Formula	Symmetry	Case	Theory	Result
NdB$_3$O$_6$	#15	(010) face, 8.0 Å thick film	PBEsol	work function 5.89 eV
La2ZnIrO6	P21/c	(010) surface, 8.6 Å film	vdW-DF-C09	net magnetic moment 0.10 μB/atom